DFT results

| Formula | Symmetry | Theory | Result |
|---|---|---|---|
| RuH3 (ruthenium hydride) | Pm-3m | rSCAN | volume 5.5 Å³/atom |
| Ga5N2P2Sb | I-4m2 | HSE06 | calculated bandgap 0.00 eV |